When the vacancy–Y complex (Vac_{Al}–Y_{Al}) in wurtzite AlN in P63mc (charge -1, spin 1, about Cs symmetry, nucleus: N with 2 Al at 1.78 to 1.79 Å and 1 Y at 2.10 Å, 3.16 Å from the atom with the most spin) is calculated with HSE06 (remark: the sign means little, as η is near 1), the quadrupole coupling eQVzz/h of ¹⁴N is 2.39 MHz and the field-gradient asymmetry η is 0.91.

We ran detailed balance with unit sticking on optB88-vdW//rev-vdW-DF2 on CH3N(CH3)CHCH2 adsorbed on Al-terminated NiAl(100) (remark: the same calculation in rev-vdW-DF2 missed its lab check on binding energies) and found that its log10 of the desorption rate constant in s⁻¹ (200 °C) is -6.9, its log10 of the desorption rate constant in s⁻¹ (300 °C) is -2.4 and its log10 of the desorption rate constant in s⁻¹ (400 °C) is 0.8.

When an O atom (bonded to 3 In at 2.06 to 2.20 Å) in non-crystalline In–Ga–Zn oxide with [In]:[Ga]:[Zn] = 4:1:1 (non-defective cell, melt-quench realization 5) is calculated with HSE06 on r2SCAN geometries (remark: such values missed their lab check; a learned potential made the glass), the quadrupole coupling C_Q of ¹⁷O is 5.31 MHz.

When the band of the O-H stretch of OH bonded to Hf and Si (one mode per cell) at the reacting site after the step O-HfCl2(OH)* + H2O → O-HfCl(OH)2* + HCl (earlier: HfCl4 binds at O-H and loses Cl as HCl, then H2O replaces the grafted group's Cl with OH, releasing HCl) on (101)-oriented alpha-cristobalite SiO2 with 4.9 Q3 Si-OH surface sites per nm² (cell area 1.6 nm²) is calculated with rev-vdW-DF2 (remark: such values missed their lab check in r2SCAN+rVV10; the product may have lower forms), the harmonic wavenumber is 3595 cm-1.

We ran HSE06 on As on Ga's site near the interface of HfO2 on GaAs(110) (1.1 Å into the GaAs from interface 2, the lower (110) face of GaAs against HfO2, at a site bonded to 3 As + 1 O) (remark: one site in one model; a metastable level; this method missed its lab check; includes rebonding) and found that its vertical level above valence band of GaAs (charge +2 to +1) is 0.75 eV, its relaxation energy after the vertical transition (charge +2 to +1) is 0.50 eV and its mass-weighted displacement ΔQ between the charge states (+2/+1) is 7.0 amu^½ Å.

When solid Ni(C14H14) (C14H14 has SMILES C(=CCc1cc[cH-]c1)Cc1cc[cH-]c1) (molecular solid crystallizing in P21/c, primitive cell containing 8 formula units) is calculated with r2SCAN-D4//rev-vdW-DF2 (remark: the same calculation in rev-vdW-DF2 missed its lab check on differences between like compounds), the static sublimation energy (no vibrations) is 92.9 kJ/mol, the sublimation enthalpy at 298 K (estimated as the static energy minus 2RT) is 88.0 kJ/mol and the D4 dispersion part of the static sublimation energy is 59.3 kJ/mol.

We ran HSE06 on r2SCAN geometries on an O atom (neighbours Ga at 1.81 Å (which has 4 O), Ga at 1.86 Å (4 O), In at 2.25 Å (4 O); 2.67 Å from the defect) at an O vacancy holding one H (charge -1; as H on metal; the missing O was bonded to 1 In, 1 Ga and 1 Zn; nearest metals Zn at 1.7 Å, Ga at 1.9 Å, In at 2.6 Å, Ga at 3.0 Å and Ga at 3.4 Å) in non-crystalline In–Ga–Zn oxide with [In]:[Ga]:[Zn] = 1:2:1 (remark: such values missed their lab check; a learned potential made the glass; it may ionize in a larger cell; metals trap two of the electrons, and in HSE06 such forms are almost never as stable as charge +1) and found that its quadrupole coupling C_Q of ¹⁷O is 5.83 MHz and its field-gradient asymmetry η is 0.59.

When the gas-phase protolysis W(CH3)6 + N2H4 → W(NH2NH)(CH3)5 + CH4 is calculated with ωB97M-V//ωB97X-D3(BJ) (remark: this method missed its lab check on activation energies), the activation enthalpy at 298 K (from separated reactants, singlet path) is 52.8 kJ/mol.

We ran binary-encounter-Bethe (BEB) theory on Hartree-Fock orbitals with an ωB97M-V threshold on gaseous OsCl4 (name: osmium tetrachloride) (remark: not checked against measurements; a ground state's spin is unsure) and found that its electron-impact ionization rate coefficient (Maxwellian electrons, kT = 2 eV) is 2.4e-16 m³/s, its electron-impact ionization rate coefficient (Maxwellian electrons, kT = 3 eV) is 2.4e-15 m³/s and its electron-impact ionization rate coefficient (Maxwellian electrons, kT = 5 eV) is 1.8e-14 m³/s.

When the Ti–P complex (Ti_{Si}–P_{Si}) in beta-N4Si3 (charge -2, spin 1/2, about C1 symmetry, nucleus: Si with 4 N at 1.68 to 1.75 Å, 3.1 Å from the atom with the most spin, the lower in isotropic coupling's size of 2 such) is calculated with HSE06 (remark: the isotropic part lacks core polarization), the principal ²⁹Si hyperfine value (smallest in size) is -18.3 MHz, the principal ²⁹Si hyperfine value (middle in size) is -19.2 MHz and the principal ²⁹Si hyperfine value (largest in size) is -20.2 MHz.

When (101) cleavage of NTi2 in P42/mnm (anti-rutile-type structure, cut between atomic planes 1.05 Å apart, with Ti outermost on both sides) is calculated with r2SCAN (remark: r2SCAN probably overstates the clean faces' magnetism), the traction (at a rigid opening of 0.15 Å) is 22.3 GPa, the traction (at a rigid opening of 0.3 Å) is 33.6 GPa, the traction (at a rigid opening of 0.45 Å) is 37.9 GPa, the traction (at a rigid opening of 0.53 Å) is 38.4 GPa, the traction (at a rigid opening of 0.6 Å) is 38.1 GPa and the traction (at a rigid opening of 0.8 Å) is 34.7 GPa.

We ran rev-vdW-DF2 on the reaction Si3H8* → SiH3SiH2SiH2* + H* on Si-terminated PtSi(011) (axes b < a < c) precovered with 3.8 CH2CHCH2 per nm² (1.58 nm² cell) (remark: this method missed its lab check on clean surfaces' barriers; the saddle has no imaginary mode on a rigid slab) and found that its activation barrier from the adsorbed reactant is 0.73 eV, its reverse activation barrier from the separately adsorbed products is 1.23 eV and its energy of the transition state relative to the gas-phase reactant is 0.25 eV.

We ran HSE06 on a Ge vacancy near the SiO2/Si0.5Ge0.5(001) interface (Si0.5Ge0.5 strained to Si) (Si0.5Ge0.5 side of interface 2, d = 2.0 Å, NN = 1 Ge + 3 Si) (remark: one site in one model; one charge is only metastable; the defect moves or rebonds away from this site; includes a wider rearrangement of the stack; not converged with the cell's size; this method missed its lab check) and found that its transition level above valence band of Si0.5Ge0.5 (+2/0) is -0.80 eV, its transition level below conduction band of Si0.5Ge0.5 (+2/0) is 1.54 eV, its transition level above valence band of amorphous SiO2 (+2/0) is 3.88 eV, its transition level below conduction band of amorphous SiO2 (+2/0) is 3.59 eV, its transition level above valence band of Si0.5Ge0.5 (+1/0) is -1.00 eV and its transition level below conduction band of Si0.5Ge0.5 (+1/0) is 1.74 eV.

When the gas-phase conversion of SnCl4 to Sn(PH2)Cl3 via protonolysis by PH3 with release of HCl is calculated with PW6B95-D3(BJ)//ωB97X-D3(BJ), the reaction enthalpy at 298 K is 21.3 kJ/mol.

When Ca migration by the vacancy mechanism in TiSi in Pnma (on Si's site, paired with a vacancy of Si, axes b < c < a) is calculated with r2SCAN (remark: this method missed its lab check), the activation energy of diffusion at a fixed vacancy concentration is 1.11 eV.

We ran r2SCAN on zinc blende Zn0.67Mg0.33O with Sc on 8.33% of the cation sites and compensating vacancies on 4.17% of the cation sites (stress-free, one quasi-random Zn26Mg16Sc4O48 cell) (remark: not checked against measurements) and found that its energy relative to the wurtzite phase is 58.2 meV per formula unit.

We ran PW6B95-D3(BJ)//ωB97X-D3(BJ) on the reactant complex of the gas-phase protolysis MoO2(acac)2 + N2H4 → MoO2(NH2NH)(acac) + Hacac (singlet; Hacac: acetylacetone (enol), acac: acetylacetonate) (remark: not checked against measurements) and found that its enthalpy at 298 K relative to the separated reactants is -32.5 kJ/mol.

When Y migration by the vacancy mechanism in TaB2 in P6/mmm (on Ta's site, paired with a vacancy of Ta) is calculated with r2SCAN (remark: not checked against measurements; the ideal crystal is unstable in this method; activation energies built on it missed their lab check), the migration barrier (within the (001) plane) is 6.23 eV, the upper bound on the migration barrier (in all three dimensions) is 10.26 eV and the top of the highest hop in which the guest moves (above the lowest guest-vacancy pair) is 5.68 eV.

We ran r2SCAN molecular dynamics on the recoil ejection of F from the surface of m-HfO2(-111) bearing 2.3 nm⁻² terminal and 2.3 nm⁻² bridging OH, then dosed with 0.8 nm⁻² HF (single trajectory, F bonded to 1 surface Hf atom and 0.16 Å lower than the highest atom, given 8.036 eV of kinetic energy along the outward normal, 1.31 nm² supercell, T = 0 K) and found that its greatest force pulling the F back is 2.85 eV/Å, its rise of the F at the greatest force is 0.54 Å, its angle of its flight from the normal (as the F comes clear) is 4 degrees, its kinetic energy of its lateral motion (as the F comes clear) is 0.02 eV, its kinetic energy of the slab (as the F comes clear) is 0.16 eV and its largest displacement in the slab (as the F comes clear) is 0.27 Å.

We ran r2SCAN molecular dynamics on the recoil ejection of ZnF from the surface of fluorinated wurtzite ZnO(0001), with 5.6 bridging F per nm² (outward-normal kick to the whole ZnF group incl. shared ligands, 3 Zn-O, 1 Zn-F and 2 F-Zn bonds to the surface, Zn 1.10 Å below the highest atom, 1.08 nm² cell, 0 K, one trajectory, 6.233 eV recoil, departing fragment = kicked atoms plus ligands that stayed on them, minus any that broke away) (remark: may be off, as the trajectory didn't conserve energy well) and found that its rise of the departing fragment (at 14.95 fs) is 0.55 Å, its rise of the departing fragment (at 31.02 fs) is 1.05 Å, its rise of the departing fragment (at 51.93 fs) is 1.56 Å, its rise of the departing fragment (at 75.93 fs) is 2.01 Å, its rise of the departing fragment (at 111.93 fs) is 2.53 Å and its rise of the departing fragment (at 150.93 fs) is 3.00 Å.

We ran r2SCAN on Li on Ga's site next to interstitial Li in wurtzite GaN in P63mc (in its lowest form at each charge) (remark: not checked against measurements) and found that its lowest principal value of the elastic dipole (positive if it expands the crystal) (charge +1, Fermi level at the valence band top) is 3.2 eV, its middle principal value of the elastic dipole (positive if it expands the crystal) (charge +1, Fermi level at the valence band top) is 7.4 eV and its highest principal value of the elastic dipole (positive if it expands the crystal) (charge +1, Fermi level at the valence band top) is 9.7 eV.

When the reaction Ge2H6(g) → GeH3* + GeH3* (dissociative adsorption) at the two atoms of one dimer (bare Si and bare Si) on (001)-(2×1) surface of Si0.25Ge0.75 strained to silicon (−3.0%), hydrogen-terminated away from the reaction site (2.36 nm² surface cell) is calculated with transition-state theory on HSE06-D3(BJ)//r2SCAN+rVV10 (remark: r2SCAN+rVV10 missed its lab check on barriers; a lower path may exist; one random arrangement of the alloy), the log10 of the rate of crossing the barrier in s⁻¹ (from the gas at 1 Torr, per free site, 300 °C) is 2.3, the log10 of the rate of crossing the barrier in s⁻¹ (from the gas at 1 Torr, per free site, 400 °C) is 2.2, the log10 of the rate of crossing the barrier in s⁻¹ (from the gas at 1 Torr, per free site, 500 °C) is 2.1, the log10 of the rate constant of crossing the barrier in s⁻¹ (from the adsorbed state, 300 °C) is 7.3, the log10 of the rate constant of crossing the barrier in s⁻¹ (from the adsorbed state, 400 °C) is 8.0 and the log10 of the rate constant of crossing the barrier in s⁻¹ (from the adsorbed state, 500 °C) is 8.6.

When the vacancy–Hf complex (Vac_{Al}–Hf_{Al}) in rhombohedral AlLaO3 (charge -2, atom: Hf with 6 O at 1.96 to 2.03 Å, part of the defect) is calculated with r2SCAN, the Bader charge of Hf (ground state) is 2.49 e.

We ran PBEsol on a periodically ordered alloy containing 1 Fe_Mo per 16 Mo lattice sites in Mo in Im-3m (uncharged Mo15Fe ordered cell, symmetry Pm-3m) and found that its mean lattice constant a (of the host's cell) is 3.115 Å.

When the elementary step OCHCC(O)O* + * → CHCC(O)O* + O* on Ir(100) is calculated with harmonic transition-state theory on r2SCAN+rVV10//rev-vdW-DF2 (remark: the same calculation in rev-vdW-DF2 missed its lab check on barriers; the barrier may be too low, as DFT didn't follow the whole path), the log10 of the forward rate constant in s⁻¹ (200 °C) is 1.3, the log10 of the forward rate constant in s⁻¹ (300 °C) is 3.4, the log10 of the forward rate constant in s⁻¹ (400 °C) is 4.9 and the log10 of the backward rate constant in s⁻¹ (300 °C, per site at unit coverages) is 5.6.

When interstitial In near the interface of amorphous SiO2 on amorphous InGaZnO4 (model 2) (3.7 Å into the amorphous SiO2 from interface 2, bonded to 4 O at charge +3, bonded to 1 O at charge +1) is calculated with r2SCAN (remark: one site in one model; includes a wider rearrangement of the stack; not converged with the cell's size; an unsure charge correction; the same calculation in HSE06 missed its lab check), the effective correlation energy U (charge +2) is -1.13 eV.

We ran LAK on r2SCAN geometries on an H on metal at an O vacancy holding two H (charge +2) in amorphous In-Ga-Zn oxide (In:Ga:Zn = 1:1:2) (remark: such values missed their lab check, which had only other elements; a learned potential made the glass; some sites include a lasting rearrangement of the glass) and found that its size of the quadrupole coupling C_Q of ²H (mean over 8 sites) is 0.049 MHz, its size of the quadrupole coupling C_Q of ²H (lowest of 8 sites) is 0.034 MHz, its size of the quadrupole coupling C_Q of ²H (highest of 8 sites) is 0.069 MHz and its scatter (1σ) of the size of the quadrupole coupling C_Q of ²H (over 8 sites) is 0.012 MHz.

We ran DD-PBE0 on HSE06 geometries on the Mg–Hf complex (Mg_{Al}–Hf_{Al}) in theta-Al2O3 (charge -1, spin 1/2, on the Al site with 6 O at a mean 1.93 Å and the Al site with 6 O at a mean 1.93 Å, about C1 symmetry, nucleus: Al with 6 O at 1.82 to 1.94 Å, 3.04 Å from the atom with the most spin) (remark: the isotropic part lacks core polarization) and found that its isotropic ²⁷Al hyperfine coupling a is 64.0 MHz and its axial ²⁷Al hyperfine coupling b (A∥ = a + 2b) is 1.71 MHz.

When the reaction Si2Cl6* → 2 SiCl3* on Si-terminated IrSi(011) (axes b < a < c) precovered with 7.6 Cl per nm² (surface cell area 1.57 nm²) is calculated with r2SCAN+rVV10//rev-vdW-DF2 (remark: the same calculation in rev-vdW-DF2 missed its lab check on clean surfaces' barriers; the layer rearranges into a higher form than its reference, and a lower one may exist; only an estimate, as no saddle converged; the clean surface's value is doubtful; it binds differently on the clean surface), the energy of the transition state less that on the clean surface, both relative to the gas is 3.24 eV.

We ran r2SCAN on germanium interstitial in amorphous AlN (defect charge 0, ensemble average over cells) (remark: a learned potential made the glass) and found that its Bader charge of Ge (at the transition state of migration) is -0.30 e, its net spin moment (at the transition state of migration) is 0.0 μB, its distance from Ge to its nearest atom (at the transition state of migration) is 1.91 Å and its strain energy of the glass (at the transition state of migration) is 6.19 eV.

When a Ge atom (bonded to 1 F at 1.76 Å, 2 Si at 2.37 to 2.44 Å and 1 Ge at 2.47 Å; bonded to the added F; 1.5 Å into the Si0.25Ge0.75 from the interface) at a Ge dangling bond (backed by two Si and one Ge) with added F (charge 0; 0.6 Å into the Si0.25Ge0.75 from the interface) in a stack of SiO2 on unstrained Si0.25Ge0.75(001) is calculated with HSE06 ΔSCF (remark: atoms' shifts narrowly missed their lab check; one small model of the interface; the alloy is an ordered stand-in), the core-level Ge 2p binding-energy shift (relative to the same atom without the defect) is 0.63 eV.

When the gas-phase protolysis MnCp2 + PH3 → Mn(PH2)Cp + CpH is calculated with ωB97X-D3(BJ) (remark: a ground state's spin is unsure), the activation entropy at 298 K and 1 bar (from separated reactants, sextet path) is -144.0 J/(mol K) and the zero-point contribution to the activation enthalpy (from separated reactants, sextet path) is -3.4 kJ/mol.